Calculated properties

1. Ni6AlSi [P4/mmm]: r2SCAN E_form -0.43 eV/atom
2. hexagonal Laves phase HfFe2: r2SCAN B0 150 GPa